Calculated properties

initially bare monoclinic HfO2(-111), after adsorbing 3.1 HCl per nm² (1.31 nm² cell) was studied in r2SCAN+rVV10 (remark: a rebuilt layer, which a real surface needn't reach; from a provisional projection), where its average O-Hf back-bond ICOHP before surface modification (bonds that stay intact, surface O that receives 1 added H) equals -6.37 eV and its mean ICOHP of the intact O–Hf back bonds after modification, for surface O bonded to 1 added H equals -4.45 eV.